Simulation summary

Formula  Space group  Case  Functional  Remark  Result
(201̄) monoclinic Cu₂ZnSnTeSe₃ surface  Cm, no. 8  Se-terminated, with 2 Cu beneath and, on the other side, ZnSe₂-terminated, with Sn beneath  r²SCAN+rVV10  -  mean surface energy 0.54 J/m²; mean tensile surface stress averaged over directions 0.9 N/m
(112̄0) 2H-InAs surface  -  InAs-terminated, with InAs beneath  r²SCAN+rVV10  -  tensile surface stress averaged over directions 0.4 N/m
AuSbS2  P-1  -  r²SCAN+rVV10  -  calculated least direct gap 1.35 eV; calculated band gap with spin-orbit coupling 1.21 eV
cubic Y₂O₃  Ia3̄, no. 206  Sbᵢ diffusion, bixbyite, -1 charge state  DFT-HSE06  -  migration barrier (in all three dimensions) 1.57 eV
tetragonal CuGa₂AsS₂  I4̄m2, no. 119  Si incorporated on the Ga sublattice (Si_Ga), in the growth environment that most promotes this defect  r²SCAN with HSE06 band edges  -  formation energy with Fermi level at valence band top (charge +1) -0.12 eV; formation energy with Fermi level at valence band top (charge 0) 0.97 eV; formation energy with Fermi level at valence band top (charge -1) 2.42 eV
cubic NiSi₂  Fm3̄m, no. 225  V_Ni-mediated Mg_Ni diffusion, fluorite-type  DFT-r2SCAN  In r2SCAN the search met a form with two or more host atoms on other elements' sites, 2.6 eV under the path's top; The r2SCAN search in 96 sites also met a path whose top is at only about 3.5 eV  migration barrier (in all three dimensions) 3.90 eV
X2 phase Y₂SiO₅  -  Mg incorporated on the Y sublattice (Mg_Y), at (0.14, 0.12, 0.84), Wyckoff 8f  r²SCAN with HSE06 band edges  further charges may be stable  transition level above valence band (0/-1) 1.67 eV; transition level below conduction band (0/-1) 4.84 eV
BaAu2SnS4  C2221  (010) surface, ending in Ba over 2 S, from the bulk band edges  r²SCAN+rVV10  -  ionization potential 4.24 eV
chalcopyrite CuAlSe₂  I4̄2d, no. 122  Se vacancy (V_Se), in the growth environment that most promotes this defect  r²SCAN with HSE06 band edges  -  formation energy with Fermi level in mid gap 2.43 eV
monoclinic BaMo₂O₃(PO₄)(P₂O₇)  Cc, no. 9  -  r²SCAN+U  -  volume 13.6 Å³/atom
(111) cubic ScTiRu₂ surface  Fm3̄m, no. 225  terminated by half a plane of Ru, with Ti beneath  DFT-r2SCAN  -  work function 3.96 eV
monoclinic GaPoBr  P2₁/c, no. 14  Zn incorporated on the Ga sublattice (Zn_Ga)  r²SCAN+rVV10 with HSE06 band edges  further charges may be stable  transition level above valence band (0/-1) 0.71 eV; transition level below conduction band (0/-1) 1.49 eV
polar orthorhombic HfO₂  Pca2₁, no. 29  Sr–Si complex (Sr_Hf–Si_Hf)  DFT-HSE06  -  metastable transition level above valence band (-1/-2) 1.37 eV; metastable transition level below conduction band (-1/-2) 4.72 eV; metastable transition level above valence band (-2/-3) 5.71 eV; metastable transition level below conduction band (-2/-3) 0.37 eV
(001) monoclinic Sr₃Ta₂O₈ surface  C2/c, no. 15  terminated by half a plane of Sr, with O beneath, from the bulk band edges  DFT-r2SCAN  -  electron affinity 0.94 eV
V₀.₅Zr₀.₅N  Fm3̄m, no. 225  disordered solid solution  DFT-r2SCAN  -  mean nearest neighbour distances (V–N) 2.20 Å; mean nearest neighbour distances (Zr–N) 2.23 Å
Pd3P2S8  P-3m1  interstitial Cu  DFT-HSE06  -  transition level above valence band (+1/0) 2.09 eV; transition level below conduction band (+1/0) 0.51 eV
Cd₀.₈₆₄Ge₀.₁₃₆Se  P6₃mc, no. 186  disordered solid solution  r²SCAN+rVV10  -  formation energy -0.60 eV/atom
Rb2(OH)Br  P21/m  interstitial H, in the growth that favours it most  r²SCAN+rVV10 with HSE06 band edges  -  formation energy with Fermi level at valence band top (charge +1) -1.80 eV; formation energy with Fermi level at valence band top (charge 0) 1.69 eV; formation energy with Fermi level at valence band top (charge -1) 6.00 eV
tetragonal BaSr₂AlO₄F  I4/mcm, no. 140  Ni incorporated on the Al sublattice (Ni_Al)  r²SCAN with HSE06 band edges  -  transition level above valence band (-2/-3) 5.54 eV; transition level below conduction band (-2/-3) 0.57 eV
YCo2RhSi2  Imma  (011) surface, ending in half a plane of Co over Y  DFT-r2SCAN  -  tensile surface stress averaged over directions 1.4 N/m
(101̄) monoclinic YSc₅N₆ surface  C2/m, no. 12  YSc₅N₆-terminated, with YSc₅N₆ beneath  DFT-r2SCAN  -  surface energy 1.27 J/m2
(210) cubic RbMnCl₃ surface  -  terminated by half a plane of RbCl, with MnCl₂ beneath, from the bulk band edges  DFT-HSE06  -  ionization potential 7.69 eV
hexagonal WMo₃S₈  P6̄m2, no. 187  neutral S vacancy (V_S), 2h site at (1/3, 2/3, 0.44), S-rich conditions  r²SCAN+rVV10  -  formation energy 3.11 eV
(112) monoclinic Fe(SO₄)₂ surface  C2/m, no. 12  O-terminated, with O beneath  r²SCAN+rVV10  -  surface energy 0.34 J/m2
(331) vacancy-ordered double perovskite Cs₂SnCl₆ surface  Fm3̄m, no. 225  terminated by 2 Cl, with CsCl beneath  r²SCAN+rVV10  -  surface energy 0.20 J/m2
monoclinic SbSe₂  C2/m, no. 12  I incorporated on the Se sublattice (I_Se), 4i, frac. coords. 0.35 0 0.4, growth conditions minimizing the defect's E_form  r²SCAN+rVV10 with HSE06 band edges  further charges may be stable  formation energy with Fermi level at valence band top (charge +1) 0.87 eV; formation energy with Fermi level at valence band top (charge -1) 3.09 eV
tetragonal La₂O₂Te  I4/mmm, no. 139  O on the Te site (O_Te), in the growth environment that most promotes this defect  r²SCAN with HSE06 band edges  -  formation energy with Fermi level at valence band top (charge +2) 0.64 eV; formation energy with Fermi level at valence band top (charge 0) 1.82 eV; formation energy with Fermi level at valence band top (charge -1) 4.30 eV; formation energy with Fermi level at valence band top (charge -2) 7.23 eV
monoclinic YSnF₇  P2₁/c, no. 14  Mg incorporated on the Y sublattice (Mg_Y), in the growth environment that most promotes this defect  r²SCAN with HSE06 band edges  further charges may be stable  formation energy with Fermi level in mid gap 0.90 eV
orthorhombic SrMgF₄  Cmc2₁, no. 36  interstitial F (Fᵢ)  r²SCAN with HSE06 band edges  -  zero phonon line (electron capture at charge 0) 6.67 eV; relaxation energy (electron capture at charge 0) 2.58 eV; mean phonon energy (electron capture at charge 0) 55 meV; lower bound on the Huang Rhys factor (electron capture at charge 0) 46.7; classical barrier to nonradiative capture (electron capture at charge 0) 1.62 eV; emission peak if radiative (electron capture at charge 0) 4.09 eV
(111̄) beta-Cu₂P₂O₇ surface  -  O-terminated, with O beneath, from the bulk band edges  DFT-HSE06  -  electron affinity 5.35 eV
Cu₂ZnGeS₁.₅Se₂.₅  I4̄2m, no. 121  disordered solid solution  DFT-r2SCAN  -  mixing energy 7.0 meV/atom; interaction parameter 0.060 eV per shared site; density 5.17 g/cm³; volume above Vegard's law -0.1 %
orthorhombic BaCaZnP₂  Cmc2₁, no. 36  Ba vacancy (V_Ba), in the growth environment that most promotes this defect  r²SCAN+rVV10 with HSE06 band edges  further charges may be stable  formation energy with Fermi level at valence band top (charge +2) 2.35 eV; formation energy with Fermi level at valence band top (charge +1) 3.00 eV; formation energy with Fermi level at valence band top (charge -1) 2.67 eV; formation energy with Fermi level at valence band top (charge -2) 2.78 eV